DFT results

Calculations on SiGe (Pmma) with vdW-DF-cx yield a calculated smallest direct gap of 0.500 eV.

Calculations on Sn_Au in purple plague (AuAl2) (1/16 substitution) with r2SCAN+rVV10 (remark: doubtful) yield a density of states within about 0.4 eV of the Fermi level of 0.279 states/eV per atom.

With DFT-r2SCAN, we obtain for Li_Mg in BaMg2Si2 (I4/mmm) (1/10 substitution) a lattice constant a of 4.646 Å, a lattice constant c of 11.01 Å, a mean distance from the doped site to its 4 nearest neighbours of 2.802 Å and a change in volume per atom of -0.324 %.

Calculations on Ge_Si× in SnGeSi2O8 (P-4) (relative to the pure elements, supercell of 24 atoms) with AM05 (remark: doubtful: it includes the strain energy of another functional's geometry) yield a defect formation energy of 3.65 eV.

With DFT-r2SCAN, we obtain for Sc6Sn2O (Fm-3m) a calculated band gap of 0.00 eV.

With r2SCAN+rVV10, we obtain for In substituting for Sn in PdNi2Sn (P4/mmm) (12.5% In) a density of states within about 0.4 eV of the Fermi level of 0.787 states/eV per atom.

Calculations on RbCdBiBr5Cl (P1) with DFT-HSE06 yield a density of 4.013 g/cm³, a mean distance to the nearest neighbour of 2.818 Å, a lattice constant a of 7.251 Å, a lattice constant b of 7.263 Å, a lattice constant c of 7.579 Å and a mean distance from Br to its 2 nearest neighbours of 2.833 Å.

With BLYP, we obtain for a (101)-oriented V8Ru surface (I4/mmm) (8.4 Å thick film) (remark: doubtful: it includes the strain energy of another functional's geometry) a surface energy of 2.26 J/m2.